PBEsol gives YCuCoP2 (I-4m2, #119) a reflectance at 589 nm of 48.69 %, a refractive index at 589 nm of 2.695, an extinction coefficient at 589 nm of 2.712, a refractive index at 193 nm of 2.202 and an extinction coefficient at 193 nm of 2.195.
r²SCAN predicts that Tl2SnSeTe (P2_1/m, #11) has a reflectance at 589 nm of 43.06 %, a refractive index at 589 nm of 4.135, a refractive index at 193 nm of 1.024 and an extinction coefficient at 193 nm of 1.738.
PBEsol gives ScTiCu4Ga2 (P4/mmm) a reflectance at 589 nm of 61.58 %, a refractive index at 589 nm of 2.466, an extinction coefficient at 589 nm of 3.696, a refractive index at 193 nm of 1.003 and an extinction coefficient at 193 nm of 2.499.
r²SCAN gives AuCu2GaS4 (I-42m) (+2% biaxial strain in the (001) plane, other dimensions held) a reflectance at 589 nm of 3.380 %, a refractive index at 589 nm of 1.346, an extinction coefficient at 589 nm of 0.262, a refractive index at 193 nm of 2.139 and an extinction coefficient at 193 nm of 1.358.
PBEsol gives Mn5Co (P-62m, #189) (+4.5% [0001]/[11-20] shear strain) a reflectance at 589 nm of 72.91 % and a refractive index at 589 nm of 4.830.
PBEsol predicts that cubic TiS2 (Fd-3m, #227) (+1.12% [001]/[110] shear strain) has a reflectance at 589 nm of 37.72 %, a refractive index at 589 nm of 2.221, an extinction coefficient at 589 nm of 1.972, a refractive index at 193 nm of 1.110 and an extinction coefficient at 193 nm of 1.825. In the lab, unstrained TiS2 (P-3m1) shows a refractive index of 3.79 (at 589 nm, only one index listed).
G0W0+BSE predicts that Sr2HfTiO6 (P4/mmm, #123) (at 10 GPa) has a reflectance at 589 nm of 14.21 % and a refractive index at 589 nm of 2.210.
PBEsol predicts that Pd5Al2 (C2/c, #15) has a reflectance at 589 nm of 59.75 %, a refractive index at 589 nm of 2.228, an extinction coefficient at 589 nm of 3.424, a refractive index at 193 nm of 1.548 and an extinction coefficient at 193 nm of 1.476.
r2SCAN+D3(BJ) predicts that Ta8SeS3 (I4mm, #107) (at 6 GPa) has a reflectance at 589 nm of 54.52 %, a refractive index at 589 nm of 2.896, an extinction coefficient at 589 nm of 3.208, a refractive index at 193 nm of 2.283 and an extinction coefficient at 193 nm of 2.602.
r²SCAN gives AuGeSb (F-43m, #216) (+3% strain along [110], no Poisson relaxation) a reflectance at 589 nm of 66.73 %, a refractive index at 589 nm of 2.860, an extinction coefficient at 589 nm of 4.414, a refractive index at 193 nm of 0.890 and an extinction coefficient at 193 nm of 2.213.
r²SCAN gives Mg2Zr2AgPdIn2 (P-4m2) a reflectance at 589 nm of 45.88 %, a refractive index at 589 nm of 2.735, an extinction coefficient at 589 nm of 2.503, a refractive index at 193 nm of 1.365 and an extinction coefficient at 193 nm of 2.527.
SCAN predicts that TaCu (Pm-3m, #221) has a reflectance at 589 nm of 52.22 %, a refractive index at 589 nm of 3.084, an extinction coefficient at 589 nm of 3.023, a refractive index at 193 nm of 1.828 and an extinction coefficient at 193 nm of 2.412.
rMS-RPBEl gives HfTiP (P-62m, #189) (under uniaxial strain of -0.5% in the [11-20] direction) a reflectance at 589 nm of 62.32 %, a refractive index at 589 nm of 2.977, an extinction coefficient at 589 nm of 3.973, a refractive index at 193 nm of 2.218 and an extinction coefficient at 193 nm of 2.282.
PBEsol gives MnBiNO (P4/nmm, #129) (at 12 GPa) a reflectance at 589 nm of 50.48 %, a refractive index at 589 nm of 3.593, an extinction coefficient at 589 nm of 2.816, a refractive index at 193 nm of 2.594 and an extinction coefficient at 193 nm of 2.037.
r²SCAN predicts that TiNi4Cu (F-43m, #216) (at 10 GPa) has a reflectance at 589 nm of 63.99 %, a refractive index at 589 nm of 2.695, an extinction coefficient at 589 nm of 4.036, a refractive index at 193 nm of 0.857 and an extinction coefficient at 193 nm of 2.122.
PBEsol gives Hg3CdS4 (P-43m, #215) (in the Pb3CdS4 lattice) a reflectance at 589 nm of 36.53 %, a refractive index at 589 nm of 3.070, an extinction coefficient at 589 nm of 1.668, a refractive index at 193 nm of 2.110 and an extinction coefficient at 193 nm of 1.203.
r²SCAN gives CaFeBi2O6 (R3, #146) a reflectance at 589 nm of 21.56 %, a refractive index at 589 nm of 2.654, an extinction coefficient at 589 nm of 0.428, a refractive index at 193 nm of 1.881 and an extinction coefficient at 193 nm of 1.959.
LAK predicts that CrB-type NbB (Cmcm, #63) has a reflectance at 589 nm of 53.44 %, a refractive index at 589 nm of 3.139, an extinction coefficient at 589 nm of 3.136, a refractive index at 193 nm of 1.782 and an extinction coefficient at 193 nm of 2.423.
MS2 gives Pb2FeTaO6 (P4/mmm, #123) (remark: not the ground state; doubtful: the run may have ended in a false, metastable or unconverged electronic or spin state) a reflectance at 589 nm of 26.17 %, a refractive index at 589 nm of 3.091, an extinction coefficient at 589 nm of 0.109, a refractive index at 193 nm of 2.030 and an extinction coefficient at 193 nm of 1.921.
MVS predicts that TiRu2Ni3Al4 (P4mm, #99) has a reflectance at 589 nm of 46.56 %, a refractive index at 589 nm of 3.028, an extinction coefficient at 589 nm of 2.538, a refractive index at 193 nm of 1.624 and an extinction coefficient at 193 nm of 2.039.
v2-sregTM predicts that YPd5Se (P4/mmm, #123) (under uniaxial strain of +3% in the [001] direction) has a reflectance at 589 nm of 53.83 %, a refractive index at 589 nm of 3.146, an extinction coefficient at 589 nm of 3.172, a refractive index at 193 nm of 1.313 and an extinction coefficient at 193 nm of 1.703.
PBEsol gives CuMoF6 (R-3, #148) a reflectance at 589 nm of 4.782 %, a refractive index at 589 nm of 1.460 and a refractive index at 193 nm of 1.145.
PBEsol gives W3AgO8 (C2/m, #12) a reflectance at 589 nm of 20.45 %, a refractive index at 589 nm of 1.354, an extinction coefficient at 589 nm of 1.125, a refractive index at 193 nm of 1.440 and an extinction coefficient at 193 nm of 0.871.
mTASK predicts that NiRu7 (P-6m2, #187) ((10-10) biaxial strain, ε = -1.5%) has a reflectance at 589 nm of 67.68 %, a refractive index at 589 nm of 4.824, an extinction coefficient at 589 nm of 5.077, a refractive index at 193 nm of 0.808 and an extinction coefficient at 193 nm of 2.798.
r²SCAN gives Sc2CoNiZn2 (C2/m, #12) a reflectance at 589 nm of 57.20 %, a refractive index at 589 nm of 2.918, an extinction coefficient at 589 nm of 3.453, a refractive index at 193 nm of 1.401 and an extinction coefficient at 193 nm of 1.748.
r2SCAN-L gives TiCu6Al (Pmm2) a reflectance at 589 nm of 54.93 %, a refractive index at 589 nm of 3.594, an extinction coefficient at 589 nm of 3.285, a refractive index at 193 nm of 1.151 and an extinction coefficient at 193 nm of 2.099.
PBEsol gives Au5Al2 (I4/mmm, #139) (at 2.5 GPa) a reflectance at 589 nm of 64.19 %, a refractive index at 589 nm of 1.777, an extinction coefficient at 589 nm of 3.484, a refractive index at 193 nm of 1.517 and an extinction coefficient at 193 nm of 1.576.
rev-vdW-DF2 gives ZrSnS2Te2 (P-3m1, #164) a reflectance at 589 nm of 43.99 %, a refractive index at 589 nm of 3.813, an extinction coefficient at 589 nm of 2.016, a refractive index at 193 nm of 1.121 and an extinction coefficient at 193 nm of 2.299.
r²SCAN predicts that K2BaPtO4 (I-4m2, #119) ((001) biaxial strain, ε = +2%) (remark: doubtful: two programs disagree under PBEsol) has a reflectance at 589 nm of 14.66 %, a refractive index at 589 nm of 1.239 and an extinction coefficient at 589 nm of 0.891.
PBEsol predicts that Zr4Ru (R-3m, #166) (in the Ti4Ru lattice) has a reflectance at 589 nm of 68.22 %, a refractive index at 589 nm of 3.363, an extinction coefficient at 589 nm of 4.826, a refractive index at 193 nm of 1.298 and an extinction coefficient at 193 nm of 2.890.
r²SCAN gives Al4BN4As (R3m) (at 1 GPa) a reflectance at 589 nm of 34.95 %, a refractive index at 589 nm of 1.865, an extinction coefficient at 589 nm of 1.805, a refractive index at 193 nm of 1.882 and an extinction coefficient at 193 nm of 1.007.
LAK predicts that Ta3NbAl12 (Im-3m, #229) has a reflectance at 589 nm of 66.06 %, a refractive index at 589 nm of 1.326, an extinction coefficient at 589 nm of 3.197, a refractive index at 193 nm of 1.852 and an extinction coefficient at 193 nm of 2.972.